Calculated properties

Fe₂Co₃Ni₃ in P4̄m2, #115, substitutional Al impurity at the Co site (Al_{Co}) (next to 2 Co, 4 Fe and 6 Ni), 1/12 substitution
functional: PBEsol
cell length a: 3.503 Å
unit cell dimension c: 6.945 Å
mean distance between the dopant and its 12 nearest neighbours: 2.500 Å
ΔV/V (per-atom volumes): 0.661 %

lithium chromium titanate in Imma, #74, neutral vacancy on the Cr sublattice (V_{Cr}), 28-site supercell
functional: PBE+U
computed gap between the highest occupied and lowest unoccupied levels: 0.768 eV